## amorphous HfO2 with 6.7 OH per nm², reaction HfCl4 → HfCl3* + Cl* at a full inhibitor layer of dichlorodimethylsilane (bound by SiMe2Cl2 + H* → SiC2H6Cl* + HCl; 3.3 per nm²), less one molecule per cell,, 1.19 nm² cell, gas at 10 Pa
transition-state theory on HSE06-D3(BJ)//r2SCAN+rVV10 results
remark: not checked against measurements; an unconfirmed saddle; one patch of a glass that a learned potential made; the product can fall back, so it assumes a further step that takes 1 s; with estimated vibrations
log10 of the site-normalised net rate (s⁻¹) at 150 °C, parallel reactions not considered: 0.0
log10 of the site-normalised net rate (s⁻¹) at 250 °C, parallel reactions not considered: -0.7
log10 of the site-normalised net rate (s⁻¹) at 350 °C, parallel reactions not considered: -2.7

## bare TiN(100), reaction Ru(tmm)(CO)3 → Ru(tmm)(CO)2* + CO* (Ru(tmm)(CO)3 = tricarbonyl(trimethylenemethane)ruthenium) at a full inhibitor layer of phenylphosphonic acid (bound by PhPO3H2 → PC6H6O3* + ½ H2; 4.5 per nm²), 1.78 nm² cell, gas at 10 Pa
transition-state theory on optB88-vdW//r2SCAN+rVV10 results
remark: not checked against measurements; from a constrained structure, not a true saddle; its electronic state is in doubt; the final products' energy is unknown; with estimated vibrations
log10 of the site-normalised net rate (s⁻¹) at 150 °C, parallel reactions not considered: -49.7
log10 of the site-normalised net rate (s⁻¹) at 250 °C, parallel reactions not considered: -40.6
log10 of the site-normalised net rate (s⁻¹) at 350 °C, parallel reactions not considered: -34.5

## methylated amorphous SiO2 (a model of SiOCH), with 2.8 Si-CH3 and 1.4 OH per nm², reaction Mo(PhEt)2 → Mo(PhEt)* + PhEt (Mo(PhEt)2 = bis(ethylbenzene)molybdenum), 1.45 nm² cell, gas at 10 Pa
transition-state theory on rev-vdW-DF2//r2SCAN+rVV10 results
remark: this method missed its lab check on sticking probabilities; a higher saddle may lie on the way; a lower path may exist; an approximate top, which may be no true saddle; one patch of a glass that a learned potential made; the saddle covers only part of the step; the saddle may be that of another motion; the slab may have a lower form
log10 of the site-normalised net rate (s⁻¹) at 150 °C, parallel reactions not considered: -22.1
log10 of the site-normalised net rate (s⁻¹) at 250 °C, parallel reactions not considered: -17.8
log10 of the site-normalised net rate (s⁻¹) at 350 °C, parallel reactions not considered: -15.0
log10 of the site-normalised net rate (s⁻¹) at 450 °C, parallel reactions not considered: -13.1